Simulation summary

With r2SCAN meta-GGA, we obtain for a Zn atom (bonded to 4 O; 3.92 Å from the defect) at an O vacancy (charge +2; the missing O was bonded to 2 Ga and 1 Zn; nearest metals Ga at 2.1 Å, Ga at 2.7 Å, Zn at 2.7 Å, Ga at 3.4 Å and Zn at 3.9 Å) in amorphous InGaZnO4 (cooled at 270 K/ps) (remark: not checked against measurements; a learned potential made the glass; without the cell's charged background, about 0.2 eV higher per unit of positive charge; with the core hole its sign may differ) a Zn 1s binding energy shift without final-state effects, relative to the Zn average in the defect-free film of 0.22 eV and an initial-state zinc 1s core-electron binding energy minus that of the same atom without the defect of 0.12 eV.